Within DFT-PBEsol, a CuInP2S6-type monolayer of CuInP2S6 (at -4% biaxial strain, relaxed from a polar start, dipole pointing up) (remark: the same calculation in r2SCAN+rVV10 missed its lab check) is found to have a height of the mobile cation above the layer's middle of 1.374 Å.